Calculated properties

1. In<sub>4</sub>S<sub>5</sub>Br, 2D slab, pair in the middle configuration: r2SCAN meta-GGA theoretical widest gap near the Fermi level 1.633 eV, theoretical gap between filled and empty levels 0.032 eV
2. (10-10) GdCuIn surface (P-62m), film 19.2 angstroms in thickness: r2SCAN meta-GGA work function 3.23 eV
3. ordered ZnS<sub>0.875</sub>Se<sub>0.125</sub> (P-4m2), Cd substituting for Zn (site 2 of 4), 12.5% Cd doping: HSE06 hybrid DFT lattice constant a 3.894 Å, lattice constant c 22.14 Å, mean distance from the doped site to its 4 nearest neighbours 2.522 Å
4. LiScTl2F6 (Fm-3m), O substituting for F, 1 in 18: r2SCAN+rVV10 theoretical widest gap near the Fermi level 3.349 eV, theoretical gap between filled and empty levels 0.641 eV
5. (110) MnFe<sub>2</sub>CoNi<sub>2</sub> surface (P4mm), film 5.2 angstroms in thickness: HSE06 hybrid DFT density of states within about 0.2 eV of the Fermi level 0.253 states/eV per atom, largest spin moment on one atom 4.177 μB
6. Hf<sub>6</sub>NiSi<sub>2</sub> (P-62m), Ge substituting for Si, 1 in every 6 substituted: r2SCAN meta-GGA substitution energy 0.05 eV
7. HfSnS<sub>2</sub>Te<sub>2</sub> (P-3m1), I substituting for S, 1 in every 8 substituted: rVV10 substitution energy 0.18 eV
8. ordered InAs<sub>0.5</sub>Sb<sub>0.5</sub> (P4/nmm), N substituting for As, 1 in every 8 substituted: HSE06 hybrid DFT substitution energy 2.28 eV
9. (001) CrAl<sub>8</sub> surface (I4/mmm), film 3.9 angstroms in thickness: r2SCAN+rVV10 magnetic moment 0.46 μB per atom
10. rhombohedral β-CuCNS, Te substituting for N, 1 in every 13 substituted: DFT-LDA net spin moment of the cell 1 μB, largest spin moment on one atom 0.272 μB
11. LaNiO<sub>2</sub> (P4/mmm), Ba substituting for La, 1 in every 8 substituted: optB86b-vdW+SOC (remark: doubtful) net spin moment of the cell 1.854 μB, largest spin moment on one atom 0.218 μB
12. Y3Se2S2 (C2/m), (001) surface, 20.4 Å film: r2SCAN meta-GGA density of states within about 0.2 eV of the Fermi level 0.271 states/eV per atom